DFT results

crystal	space group	case	theory	remark	ΔE vs. Cm order [meV atom⁻¹]
HfZr₃Si₈	Pm	-	r2SCAN+D3(BJ)-ATM	doubtful: it includes the strain energy of another functional's geometry	0.007
Si₂SSe₃	C2/m	C2/m-ordered, unlike-pair fraction 50%	HSE06+D3	-	0.162
RuIrNi₃Al₅	P1̄	P1̄-ordered, unlike-pair fraction 67%	BEEF-vdW	doubtful: it includes the strain energy of another functional's geometry	1.274
In₄AlP₃SbAs	Cc	P1-ordered, unlike-pair fraction 100%	HSE06 hybrid DFT	-	0.422
NbMoWPt₂Si₆	P1	P1-ordered, unlike-pair fraction 100%	GGA-PBEsol	-	0.209
ZrTi₃B₂	P1	P1-ordered, unlike-pair fraction 46%	HISS	doubtful: it includes the strain energy of another functional's geometry	4.613
AgCd₂AlSe₄	P1	P1-ordered, unlike-pair fraction 54%	HSEsol	doubtful: it includes the strain energy of another functional's geometry	13.97
InGaAl₂N₃P	Ima2	-	PET-OMat-S (machine-learned potential)	-	11.81
Ni₂Pd₂Au₃In₂	P1	chemically ordered, P1	r2SCAN+rVV10	doubtful: it includes the strain energy of another functional's geometry	-11.35
Sr₂BiSbO₂S₃	P1̄	P1̄-ordered, unlike-pair fraction 80%	vdW-DF-C09	doubtful: it includes the strain energy of another functional's geometry	1.156
Ga4SeS3	Pm	-	BLYP	doubtful: it includes the strain energy of another functional's geometry	-2.398
Al₂Ga₂N₂PAs	Amm2	Amm2-ordered, unlike-pair fraction 67%	r2SCAN0	doubtful: it includes the strain energy of another functional's geometry	-4.144
MgCu₂In₂S₅	Cm	-	PET-OMat-S (machine-learned potential)	-	48.66
Pt₁₀NiPd	P2/m	-	CHGNet 0.3.0 (machine-learned potential)	doubtful: it relaxed to a cell whose proportions differ from the given one's by over 8%	42.83
Ba2Sr2SnS5	P1	P1 order with 56% unlike pairs	PET-OMat-S (machine-learned potential)	doubtful: the cells may differ in a second way, such as a distortion that only some of them made, so their differences needn't come from the stated change	-0.771
CuCdGaS₃	Cm	P1-ordered, unlike-pair fraction 57%	DFT-LDA	doubtful: it includes the strain energy of another functional's geometry	15.40